Formula	Space group	System	Functional	Remark	Result
BCl3 adsorbed on bare ZrN(100)	-	coverage 0.73 per nm², intact	rev-vdW-DF2	-	shortest bond from adsorbate Cl to surface Zr 2.62 Å
amorphous ZrF4	-	ligand transfer F* + SiHCl(CH3)2 → Cl* + SiHF(CH3)2, which hands Cl to a top Zr atom (originally bonded to 6 F), 1.39 nm² cell	r²SCAN+rVV10	one site of one small amorphous model	Bader charge of the reacting F atom at the transition state -0.81 e; Bader charge of the reacting Zr atom at the transition state 2.85 e; Bader charge of the reacting Si atom at the transition state 2.91 e; Bader charge of the reacting Cl atom at the transition state -0.64 e
theta-Al$_2$O$_3$	-	Si on the Al site, Al sublattice position coordinated by 4 O atoms, mean separation 1.77 Å, total spin magnetization 1 μB (charge state 0), 0 μB (charge state -1)	HSE06	one charge is never the lowest (negative U); such energies were too low in their lab check	vertical photoionization energy (electron release from charge -1) 2.40 eV; vertical emission energy if radiative (hole capture at charge -1) 4.18 eV
amorphous InGaO_x (In/Ga = 1/1)	-	O atom (bonded to 3 In and 1 Ga at 2.08 to 2.25 Å), defect-free, melt-quenched sample 6	r²SCAN	such values missed their lab check; a learned potential made the glass; the sign means little, as η is near 1	quadrupole coupling C_Q of ¹⁷O -1.57 MHz; field-gradient asymmetry η 0.96
CuAu-I ordered InGaAs2	P-4m2	S on As's site next to interstitial H, In and Ga in alternate (001) planes (the real alloy is mostly random), charge 0, Cs symmetry, local vibrational mode: the highest of 5, mainly a stretch of Ga-H	r²SCAN	the neighbours' giving way would lower it by roughly 1%	anharmonic fundamental wavenumber (along this mode alone) 1632 cm-1; anharmonic first-overtone wavenumber 3198 cm-1; anharmonic fundamental wavenumber (with D in place of H) 1174 cm-1; anharmonic H/D wavenumber ratio 1.390; anharmonic change of the wavenumber (from the harmonic one) -4.0 %
the aqueous cleavage of the Si-N bond of Si(NHSiH3)2F-NHSiH3 (a cluster model of silicon nitride) by water (helped by acetic acid)	-	3 further explicit waters, etchant at 1 mol/L, associative path	ωB97M-V/SMD//B3LYP-D4	this method missed its lab check; the change with temperature is unreliable; ωB97M-V's Si-N barriers are far below those from measured etch rates	Gibbs energy barrier at 80 °C (largest rise from the reactants or any minimum reached first) 52.5 kJ/mol; log10 of the Eyring rate per bond in s⁻¹ (80 °C, 1 mol/L of etchant) 5.1
SiHI$_2$ on Cp-covered CoSi(100) (mixed Co/Si termination, initially 1.9 Cp ligands per nm²)	-	cell cross-section 1.56 nm^2	rev-vdW-DF2	-	net Bader charge on the adsorbate -0.14 e; work function change on adsorption 0.17 eV; highest harmonic wavenumber of the adsorbate 1703 cm-1
the reaction Ti(N(CH3)2)2Cl2* → Ti(CH3NCH2)(N(CH3)2)Cl2* + H* on Al-terminated Al3Ti(110) precovered with 17.1 Al per nm²	-	1.4 nm² cell	RPBE//rev-vdW-DF2	the reactant is unbound in this method, so this means little	activation barrier from the adsorbed reactant 1.07 eV
H2O adsorbed on Ir(211) precovered with 1.6 hfac per nm²	-	1.82 nm² cell, hfac: hexafluoroacetylacetonate	rev-vdW-DF2	this method missed its lab check on clean surfaces	adsorption energy (negative if bound) -1.14 eV
clean Mo(110) surface	-	Zr atom (bonded to 4 N) of intact adsorbed Zr(NEtMe)4, coverage = 0.65/nm2	PBEsol ΔSCF on r²SCAN+rVV10 geometries	its lab check passed, but had no case like this; its calibration, in a metal, may not carry over; less sure for a transition metal in a compound	core-level Zr 3d5/2 binding energy (from the Fermi level, calibrated to one measured line) 179.85 eV
Ru(0001), with a full layer of H in fcc hollows	-	Si atom (in a molecule with no bond to the surface; bonded to N and 3 C) of intact adsorbed trimethyl(pyrrolidino)silane, coverage 0.99 per nm²	r²SCAN ΔSCF on r²SCAN+rVV10 geometries	its lab check passed, but had no case like this; the hole is probably overscreened in this small cell	core-level Si 2p3/2 binding energy (from the Fermi level, calibrated to one measured line) 100.11 eV
perovskite BaZrO3 with 1 Ce for Zr in 8 formula units	-	stress-free, space group R-3, pseudocubic axes a ≤ b ≤ c	PBEsol	the same calculation in r2SCAN+rVV10 missed its lab check	soft-mode frequency along a 92 cm-1; soft-mode frequency along b 92 cm-1; soft-mode frequency along c 92 cm-1; soft-mode share of the ionic permittivity along a 0.11; soft-mode share of the ionic permittivity along b 0.11; soft-mode share of the ionic permittivity along c 0.11
3C-SiC	F-43m	B on C's site next to N on C's site, 3C polytype, charge +1, spin 1/2, about Cs symmetry, nucleus: Si with 3 C at 1.87 to 1.90 Å and 1 B at 1.98 Å, 1.98 Å from the atom with the most spin, mean of 2 alike	r²SCAN on HSE06 geometries	-	net spin on the atom (in its Voronoi cell) 0.065 electrons
rutile SnO2	P42/mnm	Zn on Sn's site, charge +2, spin 2, about C2v symmetry, nucleus: Sn with 6 O at 2.01 to 2.16 Å, 2.16 Å from the atom with the most spin, mean of 2 alike	r²SCAN on HSE06 geometries	a lower, rearranged state exists; the isotropic part lacks core polarization	isotropic ¹¹⁹Sn hyperfine coupling a 41.4 MHz; axial ¹¹⁹Sn hyperfine coupling b (A∥ = a + 2b) 1.35 MHz
unmodified TiC (100) surface	-	ordered monolayer of the amine C12H27N (R-NH2 → RNH2*, R = dodecyl), coverage 4.29 molecules nm⁻², 2 per surface cell	rev-vdW-DF2	this kind of calculation missed its lab check; such changes were mostly too negative	change in work function on coating -2.30 eV
amorphous HfO$_2$ film on a monolayer of WSe$_2$	-	O atom (bonded to 2 Hf at 1.93 to 1.98 Å with an angle of 109°; 3.0 Å from the defect's centre; 1.2 Å into the amorphous HfO2 from the interface) at an O dangling bond (backed by one Hf) with Cl in place of the O (charge 0; 1.2 Å into the amorphous HfO2 from the interface) in a stack	PBEsol ΔSCF on HSE06+D3(BJ) geometries	atoms' shifts narrowly missed their lab check; one small model of the interface	core-level O 1s binding-energy shift (relative to the same atom without the defect) -0.24 eV; initial-state part of the O 1s shift (relative to the same atom without the defect) -0.21 eV; final-state (screening) part of the O 1s shift (relative to the same atom without the defect) -0.03 eV
InGaZnO$_4$	P2/m	O self-interstitial complexed with an O self-interstitial, ordered cation arrangement, net magnetization 1 μB (q = -1), 0 μB (q = -2)	DD-r²SCAN + one-dimensional multiphonon theory with HSE06 coupling	one charge is never the lowest (negative U); the pair isn't bound at some charges; from an extrapolated curve; other routes probably dominate; such values missed their lab check badly, and real capture can be far faster	direct multiphonon capture cross-section at 300 K (hole capture at charge -2) 9.5e-19 cm²
Ni2Si	Pnma	Ir on Ni's site, the lowest of the inequivalent sites, rich limits set by the pure elements or spontaneous vacancies, ignoring other compounds	optB86b-vdW on r²SCAN geometries	not checked against measurements	solution energy (Ni-rich, Ir from bulk Ir) 0.08 eV; solution energy (Si-rich, Ir from bulk Ir) -0.72 eV
unsupported 6-cation-layer ZrO$_2$ (001) slab cleaved from the monoclinic P21/c phase	-	2×1 cell, bare faces, 2 gadolinium in place of zirconium and 1 oxygen vacancy per 54 Å² cell, dopants in the middle layers	r²SCAN+rVV10	not checked against measurements; includes the doped film's leaving its phase	mean change on doping in the bond vectors of cation layer 1 (counted from the surface, mean of both faces) 0.21 Å; mean change on doping in the bond vectors of cation layer 2 (counted from the surface, mean of both faces) 0.38 Å; mean change on doping in the bond vectors of cation layer 3 (counted from the surface, mean of both faces) 0.66 Å
amorphous phase of In-Ga-Zn-O with 2:1:3 cation stoichiometry	-	O atom (bonded to 2 In and 1 Ga; 2.94 Å from the defect) at an O vacancy (charge +2; the missing O was bonded to 1 In and 3 Zn; nearest metals Zn at 1.9 Å, Zn at 2.1 Å, In at 2.5 Å, Zn at 2.6 Å and Zn at 3.1 Å)	LAK on r²SCAN geometries	such values missed their lab check; a learned potential made the glass	quadrupole coupling C_Q of ¹⁷O 5.14 MHz
reactant complex (RC) for the ligand-exchange reaction TaH$_3$I$_2$ + AlH$_3$ → TaH$_4$I + AlH$_2$I in the gas phase	-	singlet state	PW6B95-D3(BJ)//ωB97X-D3(BJ)	not checked against measurements	enthalpy at 298 K relative to the separated reactants -198.2 kJ/mol
regular Si-N bond near the interface of Si$_3$N$_4$-covered polar Al$_{0.25}$Ga$_{0.75}$N faces	-	1.1 Å into the amorphous Si3N4 from interface 2, the N face, (000-1), of Al0.25Ga0.75N against Si3N4, total charge 0, reaction: Si-N + H2O → Si-OH + H-N	HISS	one path at one site in one model; the bonds that change differ from those named; an end point may not be fully relaxed; may include a change elsewhere in the stack; not checked against measurements	energy of the initial state relative to the neutral site alone and H2O in the gas -0.04 eV
AlN	-	Mo on the Al site, q = -1, S = 4/2, without phonon–carrier scattering, n$_{def}$ = 1×10²⁰ cm⁻³	r²SCAN + T-matrix and Boltzmann transport	this method missed its lab check on dopants that give free carriers; the defect's scattering is probably a little low; leaves out scattering by the defect's spin or reorientation; rough, as an atom is too loosely held to be harmonic	mean phonon-defect scattering rate (2 THz) 10 ns⁻¹; mean phonon-defect scattering rate (3 THz) 250 ns⁻¹; mean phonon-defect scattering rate (4 THz) 170 ns⁻¹; mean phonon-defect scattering rate (6 THz) 90 ns⁻¹; mean phonon-defect scattering rate (8 THz) 120 ns⁻¹; mean phonon-defect scattering rate (12 THz) 130 ns⁻¹
surface decomposition of CH$_3$CHC* to CH$_2$CHC* + H* on the Si termination of Mo$_5$Si$_3$(110)	-	-	r²SCAN+rVV10//rev-vdW-DF2	not checked against measurements	reaction energy (each species adsorbed separately) -0.06 eV